Calculated properties

compound, space group, case, method, remark, result
Pt₃Mn₄, "R3, no. 146", under 20 GPa pressure, PBEsol+DMFT, not the ground state, max. long-lived d moment (PM state) 1.208 μ_B; largest equal-time local magnetic moment of any d shell 2.390 μ_B; quasi-particle mass in units of the bare band mass 2.451
RbZn₄P₃, "R3̄m, no. 166", -, PBEsol+D3(BJ), without LO-TO splitting, highest-frequency Γ mode without LO–TO splitting 361 cm-1